Formula; Space group; Case; Method; Remark; Result
L12 Fe3Ge; -; (111) facet, 10.5 Å thick film; WC; doubtful: it includes the strain energy of another functional's geometry; specific surface energy 1.85 J m-2
Zr3Ti3V2C4N4; P2/m; -; revTPSS; doubtful: it includes the strain energy of another functional's geometry; ΔE_f -1.27 eV per atom